Calculated properties

Compound & Space group & Case & Functional & Remark & Result \\
\hline
SiGe:Sb (F-43m, [Sb] = 1.5×10²¹ cm⁻³, 6.25% of the Si sublattice) & - & ordered-alloy model without spin-orbit coupling, periodic arrangement of neutral dopant atoms, undoped bulk r2SCAN cell dimensions & HSE06 on r2SCAN geometries & not checked against measurements & energy of the L valley above the CBM (undoped) 0.426 eV; change from undoped to doped in the band-edge-referenced energy of the L conduction valley 0.032 eV \\
restructured a-SiO$_{2}$ terminated by free OH after adsorption of 0.7 HCl molecules per nm² & - & lateral cell area of 1.45 nm² & RPBE//r2SCAN+rVV10 & a rebuilt layer, which a real surface needn't reach; one patch of a glass that a learned potential made & shift of the vacuum level from the unmodified surface, relative to the potential deep in the slab 0.23 eV \\
CH$_{3}$/Ir(111) (methylcyclopentadienyl precoverage 1.9 nm⁻²) & - & simulation cell of 1.61 nm² in the surface plane & r2SCAN+rVV10//rev-vdW-DF2 & the same calculation in rev-vdW-DF2 missed its lab check on clean surfaces; the clean surface's cell may differ in width & E$_{ads}$ − E$_{ads}$(clean surface), positive if weaker 0.02 eV \\
amorphous InGaZnO4 & - & O atom (bonded to 2 Ga and 1 Zn; 3.44 Å from the defect) at an O vacancy (charge +2; the missing O was bonded to 2 Ga and 1 Zn; nearest metals Ga at 2.3 Å, Zn at 2.6 Å, Ga at 3.0 Å, Ga at 3.4 Å and Zn at 3.4 Å) & LAK on r2SCAN geometries & such values missed their lab check; a learned potential made the glass & nuclear quadrupole coupling constant C_Q of ¹⁷O 5.60 MHz \\
the gas-phase dissociation SiHBrI2 → SiHBrI + I & - & - & PBE0-D3(BJ)//ωB97X-D3(BJ) & not checked against measurements & bond dissociation energy (BDE) at 0 K 2.98 eV \\
H-passivated Si(111) surface with one H per top-layer Si & - & ordered monolayer of the alkyne C8H6 (Si-H* + R-C≡CH → Si-CH=CHR*, R = phenyl), packing density 3.91 molecules/nm², 2 per supercell & BEEF-vdW on rev-vdW-DF2 geometries & not checked against measurements & per-molecule reaction energy ΔE$_{r}$ (from the uncoated surface and gaseous reactant, ΔE$_{r}$ < 0 favorable) -2.26 eV \\
single gas-phase pair of neutral Sn and Bi atoms & - & lowest-energy state found, with respect to the isolated atoms & scalar-relativistic ωB97M-V & not checked against measurements & interaction energy at a separation of 0.9 Å 579.1 eV; interaction energy at a separation of 1 Å 367.7 eV; interaction energy at a separation of 1.1 Å 234.8 eV \\
ZnSe & F-43m & coherent twin interface on the (111) plane, rotation-type twin, normal tensile strain ε$_{⊥}$ = 3%, enthalpy at the fixed stress of that strain & LDA on r2SCAN geometries & - & fault-induced potential step ΔV (electron potential energy), crossing towards the cation face -0.001 eV \\
hydroxylated monoclinic HfO2(-111), with 2.3 terminal OH and 2.3 bridging OH per nm² & - & F atom (bonded to Hf of the surface; accepting an H bond from O) of reacted XeF2 (split into Xe (on Hf) and 2 × F (on Hf)), coverage 0.76 per nm² & HSE06 ΔSCF on r2SCAN+rVV10 geometries & its lab check passed, but had no case like this; other products may be lower & F 1s core-level binding energy (CLBE, from the surface's pre-adsorption vacuum level, aligned to one measured peak) 689.65 eV \\
all-bcc Mo(110)/W(110)/Mo(110) junction with 7 atomic layers of W & - & listed bottom to top, strain ≤ 0.4%, close-packed rows parallel & r²SCAN & an idealized interface & layer spacing where the lower molybdenum meets the tungsten 2.24 Å; shortest Mo–W distance across the interface between the lower Mo and the W layer 2.74 Å \\
a-In-Ga-O (In:Ga = 1:1) containing an H_i defect & - & -1 charge state, OH with O bonded to Ga×2 (1.81/1.90 Å), d(H···O) = 1.54 Å to the next O & r²SCAN & a learned potential made the glass; this method's wavenumbers just missed their lab check & O-H stretching frequency in the harmonic approximation 2671 cm-1; r(O–H) 1.016 Å; Bader charge on H 0.65 e \\
gaseous SnMeBr2 & - & name: dibromo(methyl)tin & ωB97M-V//ωB97X-D3(BJ) & - & Sn 5p character of the orbital vacated on vertical ionization 35 %; Br 4p character of the orbital vacated on vertical ionization 27 %; Sn 5s character of the orbital vacated on vertical ionization 20 %; C 2p character of the orbital vacated on vertical ionization 11 %; RMS radius of the vertically ionized orbital 2.1 Å \\
bare Ru(0001) surface & - & N atom (in C2H6N; bonded to 2 C, and to 2 Ru of the surface) of the adsorbed product of the step SiMe3* → SiMe2* + Me* (earlier: SiMe3(NMe2) dissociates at its bond to NMe2), adsorbed at a surface density of 0.99 × 10¹⁴ per cm² & RPBE ΔSCF on r2SCAN+rVV10 geometries & not checked against measurements; the product may have lower forms & shift in nitrogen 1s binding energy, after adding the work function of the surface without adsorbate, from that of N bonded to 2 C and one Si in N,N-dimethyltrimethylsilylamine vapour -0.31 eV \\
cubic diamond (C) & - & C$_{i}$-C$_{i}$ associate, charge +1, spin 1/2, about C2h symmetry, nucleus: C with 4 C at 1.48 to 1.55 Å, 2.43 Å from the atom with the most spin, mean of 4 alike & PBEsol on HSE06 geometries & not a gapped ground state in this method & ¹³C isotropic hyperfine parameter a$_{iso}$ 4.11 MHz; anisotropic ¹³C HFC A$_{aniso}$ (A∥ = A$_{iso}$ + 2A_aniso) 0.95 MHz; integrated spin magnetization in the atom's Voronoi volume 0.007 electrons \\
bare Cu(111) & - & reaction Ru(EtCp)2 → C14H17Ru* + H* (by C-H scission; Ru(EtCp)2 = bis(ethylcyclopentadienyl)ruthenium) at a full inhibitor layer of iodoethane (bound by EtI → C2H5* + I*; 2.7 per nm²), 1.48 nm² cell, gas at 10 Pa & transition-state theory on r2SCAN+rVV10 & not checked against measurements; with estimated vibrations & Arrhenius activation energy of the reaction from the adsorbed state at 250 °C 1.55 eV; log10 A (s⁻¹), reaction from the adsorbed state, 250 °C 13.9; log10(k/s⁻¹) from the adsorbed state at 250 °C -1.1; log10(k$_{rev}$/s⁻¹) at 250 °C 10.0; log10 of the reactive sticking probability at 250 °C -13.4 \\
wurtzite CoO(0001) with 5.7 bridging OH per nm² (a model of cobalt's native oxide) & - & tetrakis(dimethylamido)hafnium adsorbed on a full inhibitor layer of acetylacetone (enol) (bound by Hacac + OH* → C5H7O2* + H2O; 2.8 per nm²), 1.40 nm² cell & rev-vdW-DF2//r2SCAN+rVV10 & not checked against measurements; this method nearly closes the oxide's gap & molecular adsorption energy (negative if bound) -0.63 eV \\
atomic H on the Si-terminated IrSi(011) surface & - & axes b < a < c, 1.3 H atoms/nm², most stable site & RPBE on rescaled rev-vdW-DF2 geometries & the same calculation in rev-vdW-DF2 missed its lab check on pure metals & E$_{ad}$ of H with μ_H = ½ E(H$_{2}$) (gas-phase molecule, E$_{ad}$ < 0 exothermic) -0.31 eV \\
product-side complex on the gas-phase ligand-exchange pathway from Rh(CH$_{2}$CHCH$_{2}$)$_{3}$ + SiCl$_{4}$ to Rh(CH$_{2}$CHCH$_{2}$)$_{2}$Cl + SiCl$_{3}$CH$_{2}$CHCH$_{2}$ & - & singlet state & ωB97X-D3(BJ) & - & ΔS(298 K, 1 bar) relative to separated reactants -163.5 J/(mol K); net charge of the first reactant fragment from Hirshfeld population analysis 0.35 e \\
SiH$_{2}$Cl$_{2}$ adsorbate on the (110) face of fluorinated rutile TiO$_{2}$, 5.2 terminal F/nm² and 5.2 bridging F/nm² & - & coverage 0.87 per nm², reacted: split into SiHF2Cl (with F2 from the surface, unbound) and HCl (unbound), 1 Si-H and 1 Si-Cl bonds opened and 1 Cl-H bond formed & rev-vdW-DF2//r2SCAN+rVV10 & not checked against measurements; electrons probably enter the slab's conduction band, so it's sensitive to the cell and method; depends on the slab's thickness; the surface is metastable, as it has a lower form; other products may be lower & reactive adsorption energy E$_{ads}$ vs. gas-phase adsorbate (more negative = stronger binding) -1.86 eV \\
single Pb atom on free-standing ML 1T-ZrS$_{2}$ with a top-bottom S vacancy pair at the shortest possible separation & - & - & RPBE on r2SCAN+rVV10 geometries & not checked against measurements; may not be converged; the empty opening is metastable; assumes that the spin changes freely & cross-layer diffusion barrier starting at the landing site 1.55 eV \\
neutral hydrolysis of the Si–N bond in SiH$_{3}$-NHSiH$_{3}$ (a cluster model of H-rich nitride or polysilazane) in aqueous solution & - & +3 explicit H2O, pure H2O, associative & DLPNO-CCSD(T)/CBS//B3LYP-D4 plus ωB97M-V/SMD solvation & this method missed its lab check; the change with temperature is unreliable; ωB97M-V's Si-N barriers are far below those from measured etch rates & common logarithm of the transition-state theory (TST) rate per bond per second in pure water at 80 °C -4.7; common logarithm of the transition-state theory (TST) rate per bond per second in pure water at 160 °C -2.9 \\
γ-TiH & P42/mmc & r2SCAN structure & HSE06 + Boltzmann transport with a constant mean free path & not checked against measurements; the lattice has imaginary phonons at 295 K in one or more functionals & transverse orbital magnetoresistance Δρ/ρ at Bλ = 100 T nm (averaged over three axes) 1.3 %; transverse orbital magnetoresistance Δρ/ρ at Bλ = 1000 T nm (averaged over three axes) 38 %; longitudinal orbital MR ratio [ρ(B) − ρ(0)]/ρ(0) at Bℓ = 100 T nm, three-axis mean 0.25 %; longitudinal orbital MR ratio [ρ(B) − ρ(0)]/ρ(0) at Bℓ = 1000 T nm, three-axis mean 6.1 % \\
gas-phase ion-pair formation e⁻ + SiMe2(NH2)2 → SiMe2(NH2)⁺ + NH2⁻ + e⁻ & - & - & B2GP-PLYP-D3(BJ)//ωB97X-D3(BJ) & not checked against measurements & thermodynamic threshold (T = 0 K) 9.61 eV \\
R3m InGaZnO$_{4}$ with 11.1% of the In atoms replaced by Zr (1.4×10²¹ cm⁻³) & - & gallium and zinc occupying different crystal layers, neutral dopant superlattice, r2SCAN cell parameters of the undoped host, SOC excluded & HSE06 on r2SCAN geometries & not checked against measurements & Fermi energy above the conduction band edge for jellium doping of the pure host to the same electron density 1.374 eV \\
first transition state in the aqueous cleavage of the Si-N bond of Si(OH)2F-NHSiH3 (a cluster model of silicon nitride) by HF with H3O⁺ & - & 3 further explicit waters, etchant at 1 mol/L, its parts already together, associative path; at this point: Si-F forms and H transfer & B3LYP-D4/C-PCM & - & Si–N distance to the leaving group 1.823 Å; abs(ν$_{imag}$) 198 cm-1; incipient Si–F bond length 2.342 Å; angle between the incoming and leaving groups at the reaction center 79 deg \\
N_1 on clean TiN(100) & - & - & r2SCAN+rVV10 & - & distance to the closest N atom at the energetically most favorable site 1.40 Å; height above the topmost atom of the clean surface at the most stable adsorption site 1.11 Å; Bader charge at the most stable site -0.80 e; size of the adatom's Hirshfeld spin moment at its lowest-energy binding site 0.00 Bohr magnetons \\
interface between SiO$_{2}$ and Si(110) & - & Si dangling bond (backed by three Si, a centre of the Pb family) near the interface, d$_{int}$ = 0.9 Å (in Si, from interface #2) & TASK & one site in one model; the same calculation in HSE06 failed its lab check & (0/-1) charge transition level above the Si VBM 0.97 eV \\
reaction SiF$_{2}$I(a) → SiFI(a) + F(a) on RhSi(011) in the MnP structure with Si termination (axes b < a < c) & - & - & harmonic transition-state theory on RPBE//rev-vdW-DF2 & - & log10 k$_{fwd}$ (s⁻¹) at 200 °C 8.3; log10 k$_{fwd}$ (s⁻¹) at 300 °C 9.0; log10 k$_{fwd}$ (s⁻¹) at 400 °C 9.5; log10 of the backward rate constant in site⁻¹ s⁻¹ at 300 °C and unit coverages 5.1 \\
formation of Al(N(CH$_{3}$)$_{3}$)* and H* from AlH(N(CH$_{3}$)$_{3}$)* on the (111) face of rhodium & - & - & r2SCAN+rVV10//rev-vdW-DF2 & this method puts whole depositions too far uphill; the slab's lower magnetic state isn't used & Δ$_{r}$E for separately adsorbed species -0.06 eV \\
SiOCN (amorphous, 11 at% H, model formula Si$_{40}$O$_{40}$N$_{18}$C$_{10}$H$_{14}$) & - & reaction Si-O + H2 → Si-H + H-O of one molecule with one Si-O bond, at one 1.68 Å bond picked for a low transition state, with the attacked Si bonded to 2 O, 1 N and 1 C, and the leaving O to 2 Si at an angle of 153° to the bond & PBE0-D3(BJ) on r2SCAN+rVV10 geometries & not checked against measurements; the glass is a bond-switching model & reactant complex energy with respect to the isolated molecule and the empty glass -0.17 eV \\
amorphous indium gallium zinc oxide with an atomic ratio of In:Ga:Zn = 4:2:3 & - & Zn atom (bonded to 4 O; 3.40 Å from the defect) at an O vacancy (charge 0; the missing O was bonded to 1 In, 1 Ga and 1 Zn; nearest metals Ga at 1.5 Å, In at 1.7 Å, Zn at 2.3 Å, In at 3.2 Å and Zn at 3.4 Å) & r²SCAN & such values missed their lab check; a learned potential made the glass & zinc-67 quadrupolar coupling C_Q -21.8 MHz; asymmetry η$_{Q}$ of the quadrupole coupling tensor 0.85 \\
gas-phase ligand exchange SiHCl3 + Al(N(CH3)2)3 → SiCl3N(CH3)2 + AlH(N(CH3)2)2 & - & - & transition-state theory with Eckart tunneling on r2SCAN-D4//ωB97X-D3(BJ) & not checked against measurements; part of the path wasn't followed, so the barrier may be higher; a far lower saddle may exist & decadic logarithm of the reaction rate constant in cm³ per molecule per second at 100 °C in the high-pressure limit -17.6; decadic logarithm of the reaction rate constant in cm³ per molecule per second at 200 °C in the high-pressure limit -17.1; decadic logarithm of the reaction rate constant in cm³ per molecule per second at 300 °C in the high-pressure limit -16.8; decadic logarithm of the reaction rate constant in cm³ per molecule per second at 400 °C in the high-pressure limit -16.6 \\